First-principles data

When InPS2Se2 in P1 is calculated with r2SCAN (remark: without LO-TO splitting), the highest optical phonon frequency at Γ is 527 cm-1.

We ran HISS on Rh2NbZr2 in #71 (remark: without LO-TO splitting) and found that its highest optical phonon frequency at Γ is 248 cm-1.

When ordered InTe0.5Se0.5 in #187 is calculated with HSE06+D3 (remark: without LO-TO splitting), the highest optical phonon frequency at Γ is 216 cm-1.

When Ga4Fe3Mn in #123 is calculated with PBEsol (remark: without LO-TO splitting), the highest optical phonon frequency at Γ is 267 cm-1.

We ran PET-OMat-S (machine-learned potential) on Ti8Mn3Ag in P4/mmm (remark: without LO-TO splitting) and found that its highest optical phonon frequency at Γ is 313 cm-1.

When GaK2BSe4 in #40 is calculated with PET-MAD-S 1.6 (machine-learned potential) (remark: without LO-TO splitting), the highest optical phonon frequency at Γ is 810 cm-1.

We ran PET-OMat-S (machine-learned potential) on Cu4Mg4EuCa in #2 (remark: without LO-TO splitting) and found that its highest optical phonon frequency at Γ is 242 cm-1.

We ran PBEsol on Zr2Al2TeSe in #99 (remark: without LO-TO splitting) and found that its highest optical phonon frequency at Γ is 334 cm-1.

When BeCdHgSe3 in P3m1 is calculated with MACE-MPA-0 (machine-learned potential) (remark: without LO-TO splitting), the highest optical phonon frequency at Γ is 507 cm-1.

When Na5PO4Te in #129 is calculated with PBEsol (remark: without LO-TO splitting), the highest optical phonon frequency at Γ is 1019 cm-1.

We ran r2SCAN on a sheet of ScSbSe3 (+1.6% biaxial strain in its plane) (remark: without LO-TO splitting) and found that its highest optical phonon frequency at Γ is 266 cm-1.

We ran PBEsol+D3 on ordered InSe0.5S0.5 in #160 (remark: without LO-TO splitting) and found that its highest optical phonon frequency at Γ is 272 cm-1.

We ran SevenNet-0+D3(BJ) (machine-learned potential) on Zn2Hg3Mg2Te7 in #160 (remark: without LO-TO splitting) and found that its highest optical phonon frequency at Γ is 266 cm-1.

When AlPd2Ti in #194 is calculated with PET-OMAD-S (machine-learned potential) (remark: without LO-TO splitting), the highest optical phonon frequency at Γ is 345 cm-1.

We ran EAM (force field) on Ni3Pt4Co2Fe3 in #10 (remark: without LO-TO splitting) and found that its highest optical phonon frequency at Γ is 266 cm-1.

We ran SevenNet-l3i5 (machine-learned potential) on InGeO3 in #162 (remark: without LO-TO splitting) and found that its highest optical phonon frequency at Γ is 671 cm-1.

We ran MACE-MPA-0 (machine-learned potential) on Pb4Cd4S7Se in P3m1 (remark: without LO-TO splitting) and found that its highest optical phonon frequency at Γ is 271 cm-1.

We ran PET-MAD-S 1.6 (machine-learned potential) on Sr4Cu4AsPBi2 in #187 (remark: without LO-TO splitting) and found that its highest optical phonon frequency at Γ is 209 cm-1.

We ran PBEsol on InAu5 in #123 (remark: without LO-TO splitting) and found that its highest optical phonon frequency at Γ is 147 cm-1.

We ran MACE-MPA-0 (machine-learned potential) on SrH4O2Br2 in #12 (remark: doubtful: it relaxed to a cell whose proportions differ from the given one's by over 8%; without LO-TO splitting) and found that its highest optical phonon frequency at Γ is 3465 cm-1.

When GaCuNi2 in #123 is calculated with PET-OMat-S (machine-learned potential) (remark: without LO-TO splitting), the highest optical phonon frequency at Γ is 267 cm-1.

When AuZnBa6 in #139 is calculated with PBEsol (remark: without LO-TO splitting), the highest optical phonon frequency at Γ is 104 cm-1.

When Ag2Li7 in #162 is calculated with PBEsol (remark: without LO-TO splitting), the highest optical phonon frequency at Γ is 383 cm-1.

When Hf6AlGaN2 in Amm2 is calculated with SevenNet-0 (machine-learned potential) (remark: without LO-TO splitting), the highest optical phonon frequency at Γ is 493 cm-1.

When Al4Zn3LiCa2 in #115 is calculated with MACE-MPA-0 (machine-learned potential) (remark: without LO-TO splitting), the highest optical phonon frequency at Γ is 378 cm-1.

When Hg2Cd5S4Se3 in R3m is calculated with PET-OMAD-S (machine-learned potential) (remark: without LO-TO splitting), the highest optical phonon frequency at Γ is 282 cm-1.

When Ga2Cu3Ag3 in #47 is calculated with PET-OMat-S (machine-learned potential) (remark: without LO-TO splitting), the highest optical phonon frequency at Γ is 192 cm-1.

We ran r2SCAN on Ni3FeS4 in #215 (remark: doubtful; without LO-TO splitting) and found that its highest optical phonon frequency at Γ is 394 cm-1.

We ran MACE-MPA-0 (machine-learned potential) on In4Ga3As4Sb3 in #160 (remark: without LO-TO splitting) and found that its highest optical phonon frequency at Γ is 227 cm-1.

We ran vdW-DF-C09 on LiNbIrIn in F-43m (remark: without LO-TO splitting) and found that its highest optical phonon frequency at Γ is 402 cm-1.

We ran rVV10 on C3S8 in #2 (at 6 gigapascals) (remark: without LO-TO splitting) and found that its highest optical phonon frequency at Γ is 1418 cm-1.

When Pd3Co3Fe in #44 is calculated with EAM (force field) (remark: without LO-TO splitting), the highest optical phonon frequency at Γ is 258 cm-1.